Calculated properties

H2Se adsorbed on bare monoclinic HfO2(-111), coverage 0.76 per nm², intact by r2SCAN+rVV10 (remark: at best metastable, as a reacted form is lower in r2SCAN+rVV10) => closest bonding distance of adsorbate Se to surface Hf 3.08 Å, largest Se-H bond length change upon adsorption 0.032 Å